Calculated properties

We ran DD-PBE0 on HSE06 geometries on $\mathrm{H_{i}}$-$\mathrm{N_{O}}$ in MgO in Fm$\bar{3}$m, cubic (charge -1, spin 1/2, about Cs symmetry, nucleus: O with 1 H at 1.91 Å and 6 Mg at 2.02 to 2.26 Å, 1.91 Å from the atom with the most spin, mean of 2 alike) (remark: this charge is never the stable one; the sign means little, as η is near 1) and found that its C$_{Q}$(¹⁷O) is 0.65 MHz. We ran r²SCAN on HSE06 geometries on F on O's site next to La on Hf's site in monoclinic HfO2 in P21/c (charge +1, spin 1/2, on the O site with 3 Hf at a mean 2.08 Å, about C1 symmetry, nucleus: O with 2 Hf at 2.04 to 2.11 Å, 1 O at 2.09 Å and 1 La at 2.35 Å, with the most spin) and found that its C$_{Q}$(¹⁷O) is -7.32 MHz and its site spin magnetisation (Voronoi-cell integration) is 0.457 electrons. We ran r²SCAN on HSE06 geometries on $\mathrm{Li_{i}}$-$\mathrm{Ga_{Si}}$ in alpha-quartz O$_{2}$Si (charge -1, spin 1/2, about C1 symmetry, nucleus: O with 1 Si at 1.57 Å and 1 Ga at 1.85 Å, 1.85 Å from the atom with the most spin) (remark: this charge is never the stable one) and found that its C$_{Q}$(¹⁷O) is -3.94 MHz and its site spin magnetisation (Voronoi-cell integration) is 0.042 electrons. We ran r²SCAN on HSE06 geometries on the $\mathrm{Te_{O}}$ defect in wurtzite OZn (charge +1, spin 1/2, about C1 symmetry, nucleus: O with 4 Zn at 1.94 to 1.99 Å, 3.25 Å from the atom with the most spin) and found that its C$_{Q}$(¹⁷O) is -1.65 MHz and its site spin magnetisation (Voronoi-cell integration) is 0.038 electrons. When $\mathrm{Ta_{Hf}}$-$\mathrm{Si_{Hf}}$ in ordered Hf$_{0.5}$Zr$_{0.5}$O$_{2}$ in Pc, monoclinic (polar orthorhombic phase, Hf and Zr in alternate (001) planes, charge 0, spin 1/2, about C1 symmetry, nucleus: O with 1 Ta at 2.06 Å, 1 Hf at 2.12 Å and 1 Zr at 2.13 Å, 2.06 Å from the atom with the most spin) is calculated with r²SCAN on HSE06 geometries (remark: this charge is never the stable one), the C$_{Q}$(¹⁷O) is 2.01 MHz and the site spin magnetisation (Voronoi-cell integration) is 0.037 electrons. When Al on Y's site next to interstitial O in cubic Y2O3 in Ia-3 (charge +1, spin 1/2, on the Y site with 6 O at a mean 2.28 Å, about C1 symmetry, nucleus: O with 1 O at 1.44 Å, 1 Al at 1.92 Å and 2 Y at 2.51 to 2.67 Å, part of the defect, 2.52 Å from the atom with the most spin) is calculated with r²SCAN on HSE06 geometries (remark: this charge is never the stable one), the C$_{Q}$(¹⁷O) is -17.2 MHz and the site spin magnetisation (Voronoi-cell integration) is 0.154 electrons. We ran r²SCAN on HSE06 geometries on $\mathrm{Hf_{Al}}$-$\mathrm{Ge_{Al}}$ in α-Al$_{2}$O$_{3}$ (charge -1, spin 1/2, about C3 symmetry, nucleus: O with 4 Al at 1.86 to 1.98 Å, 3.02 Å from the atom with the most spin, mean of 3 alike) and found that its C$_{Q}$(¹⁷O) is 2.18 MHz and its site spin magnetisation (Voronoi-cell integration) is 0.030 electrons. We ran DD-PBE0 on HSE06 geometries on P on Si's site next to Y on Hf's site in HfSiO4 in I41/amd (charge +1, spin 1/2, about Cs symmetry, nucleus: O with 1 Si at 1.60 Å and 2 Hf at 2.13 to 2.29 Å, 2.67 Å from the atom with the most spin, mean of 2 alike) (remark: the sign means little, as η is near 1) and found that its C$_{Q}$(¹⁷O) is 2.50 MHz. We ran r²SCAN on HSE06 geometries on $\mathrm{V_{O}}$-$\mathrm{S_{O}}$ in β-Ga$_{2}$O$_{3}$ in C2/m, monoclinic (charge +1, spin 1/2, on the O site with 3 Ga at a mean 1.91 Å and the O site with 3 Ga at a mean 1.91 Å, about C1 symmetry, nucleus: O with 3 Ga at 1.84 to 1.95 Å, 1.86 Å from the atom with the most spin) (remark: this charge is never the stable one) and found that its C$_{Q}$(¹⁷O) is 6.55 MHz and its site spin magnetisation (Voronoi-cell integration) is 0.069 electrons. When Ga on Zr's site next to Ti on Zr's site in monoclinic ZrO2 in P21/c (charge 0, spin 1/2, about C1 symmetry, nucleus: O with 3 Zr at 2.05 to 2.15 Å, 2.66 Å from the atom with the most spin) is calculated with r²SCAN on HSE06 geometries (remark: a lower, rearranged state exists), the C$_{Q}$(¹⁷O) is -0.78 MHz and the site spin magnetisation (Voronoi-cell integration) is 0.026 electrons. When $\mathrm{V_{In}}$-$\mathrm{W_{In}}$ in bixbyite In$_{2}$O$_{3}$ (charge +1, spin 1/2, on the In site with 6 O at a mean 2.18 Å and the In site with 6 O at a mean 2.19 Å, about C1 symmetry, nucleus: O with 4 In at 2.16 to 2.22 Å, 2.66 Å from the atom with the most spin) is calculated with DD-PBE0 on HSE06 geometries (remark: this charge is never the stable one; the sign means little, as η is near 1), the C$_{Q}$(¹⁷O) is -1.41 MHz. When Tc on Ti's site in tetragonal SrTiO3 in I4/mcm (charge +1, spin 1, about C1 symmetry, nucleus: O with 1 Tc at 1.89 Å, 1 Ti at 2.09 Å and 2 Sr at 2.70 to 2.72 Å, 1.89 Å from the atom with the most spin, mean of 2 alike) is calculated with r²SCAN on HSE06 geometries (remark: some of the distortion may be the host's own), the C$_{Q}$(¹⁷O) is 2.37 MHz and the site spin magnetisation (Voronoi-cell integration) is 0.071 electrons. When $\mathrm{N_{O}}$-$\mathrm{F_{O}}$ in zircon-type O$_{4}$SiZr (charge -1, spin 1/2, about Cs symmetry, nucleus: O with 1 Si at 1.61 Å and 2 Zr at 2.19 to 2.21 Å, 2.21 Å from the atom with the most spin, mean of 2 alike) is calculated with r²SCAN on HSE06 geometries (remark: this charge is never the stable one; the sign means little, as η is near 1), the C$_{Q}$(¹⁷O) is -2.53 MHz. When the $\mathrm{Ag_{Sn}}$ defect in rutile O$_{2}$Sn (charge 0, spin 1/2, about C2h symmetry, nucleus: O with 1 Ag at 2.03 Å and 2 Sn at 2.07 to 2.09 Å, 2.03 Å from the atom with the most spin, mean of 2 alike) is calculated with r²SCAN on HSE06 geometries, the C$_{Q}$(¹⁷O) is 9.06 MHz and the site spin magnetisation (Voronoi-cell integration) is 0.033 electrons.